Simulation summary

With r2SCAN, we obtain for a Ga atom (bonded to 4 O; 3.26 Å from the defect) at an O vacancy holding one H (charge +1; as H on metal; the missing O was bonded to 1 In and 3 Zn; nearest metals Zn at 1.8 Å, Zn at 2.0 Å, In at 2.2 Å, Zn at 2.6 Å and Ga at 3.3 Å) in amorphous InGaZnO4 (remark: such values missed their lab check; a learned potential made the glass; the sign means little, as η is near 1) a ⁷¹Ga C_Q of 10.5 MHz and an asymmetry parameter of the nuclear quadrupole interaction of 0.91.